Computed values

DFT-PBEsol run on Cs4AuH3 in Fmmm, #69, Fmm2 ordered phase (remark: doubtful) finished: orientationally averaged effective hole mass (harmonic average) = 0.721 m0
DFT-PBEsol run on La3CuGeS7 in P63, #173 finished: orientationally averaged effective hole mass (harmonic average) = 1.014 m0
DFT-PBEsol run on Cs6OSe2 in P-3m1, on the lattice of Rb6OSe2 (remark: doubtful) finished: orientationally averaged effective hole mass (harmonic average) = 1.131 m0
DFT-r2SCAN run on Mg3SnSi2O8 in C2/m, #12, under biaxial strain of +2% in the (100) plane, other dimensions fixed finished: orientationally averaged effective hole mass (harmonic average) = 2.483 m0, E_strain = 7.629 meV/atom, mean biaxial stress (tension positive) = 5.206 GPa
r2SCAN+D3(BJ) run on SbNSe in P21/c, #14, (001) in-plane biaxial strain of +1% (remark: doubtful) finished: orientationally averaged effective hole mass (harmonic average) = 0.311 m0
DFT-r2SCAN run on Si2CN4 in Aea2, #41, (010) in-plane biaxial strain of -1.5% (remark: doubtful) finished: orientationally averaged effective hole mass (harmonic average) = 2.357 m0
DFT-PBEsol run on KCNS in Pbcm, +3% uniaxial strain along [100] (remark: doubtful) finished: orientationally averaged effective hole mass (harmonic average) = 1.545 m0
DFT-r2SCAN run on SrGeF in R-3m, +2.25% shear strain between [1-100] and [11-20] finished: orientationally averaged effective hole mass (harmonic average) = 0.843 m0, E_strain = 1.238 meV/atom, τ = 0.845 GPa
DFT-PBEsol run on Na2ZnSnSSe3 in Cm, #8 (remark: doubtful: the gap is so narrow that the bands may be inverted) finished: orientationally averaged effective hole mass (harmonic average) = 0.880 m0
DFT-r2SCAN run on LiAlSiGeO6 in P2, #3, under biaxial strain of +1% in the (010) plane, other dimensions fixed finished: orientationally averaged effective hole mass (harmonic average) = 2.499 m0, E_strain = 1.987 meV/atom, mean biaxial stress (tension positive) = 2.719 GPa
DFT-r2SCAN run on ordered In0.125Ga0.375Al0.5As in R3m, #160 finished: orientationally averaged effective hole mass (harmonic average) = 0.284 m0
DFT (LDA) run on C14H8N2Se3 in Pca21, #29, at 2 GPa finished: orientationally averaged effective hole mass (harmonic average) = 3.308 m0
MGGAC run on C15H26O3S in P1, #1 (remark: doubtful) finished: orientationally averaged effective hole mass (harmonic average) = 4.643 m0
DFT-PBEsol run on Pb5SnS3Te3 in P3m1, #156 (remark: doubtful: the gap is so narrow that the bands may be inverted) finished: orientationally averaged effective hole mass (harmonic average) = 0.141 m0
PBEsol+D3(BJ) run on Cs2K4I5Br in Amm2, #38 finished: orientationally averaged effective hole mass (harmonic average) = 1.194 m0
rVV10 run on C6H10F6N2Si in P2/c, at 8 GPa finished: orientationally averaged effective hole mass (harmonic average) = 3.360 m0
DFT-r2SCAN run on Lu3CuO6 in P-1, #2, ε_[010] = -3%, uniaxial (remark: doubtful) finished: orientationally averaged effective hole mass (harmonic average) = 1.246 m0
DFT (LDA) run on MgZn5SeTe5 in P3m1, #156 finished: orientationally averaged effective hole mass (harmonic average) = 0.228 m0
DFT-r2SCAN run on MgCd3Zn6S10 in Pm finished: orientationally averaged effective hole mass (harmonic average) = 0.575 m0
DFT-PBEsol run on RbHg2GaTe4 in I222, #23, fixed RbHg2InTe4 cell (remark: doubtful) finished: orientationally averaged effective hole mass (harmonic average) = 0.860 m0
rev-vdW-DF2 run on C2N2 in Pbca, #61, at 1 GPa finished: orientationally averaged effective hole mass (harmonic average) = 2.803 m0
DFT-PBEsol run on K2LiScBr6 in P4/mbm, #127 finished: orientationally averaged effective hole mass (harmonic average) = 1.016 m0, median of the optical transition energies = 7.272 eV, energy relative to the ordered I4/m structure = 46.11 meV/atom
r2SCAN+rVV10 run on Ge2H12B2N2 in P21/c, #14, at 4 GPa finished: orientationally averaged effective hole mass (harmonic average) = 1.366 m0
SCAN run on InGaAlP3 in P3m1 finished: orientationally averaged effective hole mass (harmonic average) = 0.276 m0
rVV10 run on C2H6S2 in P212121, +3% shear strain between [100] and [010] finished: orientationally averaged effective hole mass (harmonic average) = 3.994 m0, E_strain = 0.199 meV/atom, τ = 0.207 GPa
rev-vdW-DF2 run on CCl2F2 in Fdd2, #43, at 1 GPa (remark: doubtful: two programs disagree under rev-vdW-DF2) finished: orientationally averaged effective hole mass (harmonic average) = 6.472 m0
vdW-DF3-opt1 run on Ga2AlBN4 in P-6m2 finished: orientationally averaged effective hole mass (harmonic average) = 0.448 m0
AM05 run on HfGe2SiO8 in Cmmm, #65 finished: orientationally averaged effective hole mass (harmonic average) = 1.723 m0
DFT-PBEsol run on CoRh3Sb4S4 in R3, #146 finished: orientationally averaged effective hole mass (harmonic average) = 0.414 m0
DFT-r2SCAN run on InSbS2 in C2/m, #12 (remark: doubtful) finished: orientationally averaged effective hole mass (harmonic average) = 0.312 m0
DFT-PBEsol run on alpha-Ga2O3 in R-3c finished: orientationally averaged effective hole mass (harmonic average) = 1.361 m0
DFT-r2SCAN run on Sn2ZrPbO6 in P4mm, #99, at 2.5 GPa (remark: doubtful) finished: orientationally averaged effective hole mass (harmonic average) = 0.764 m0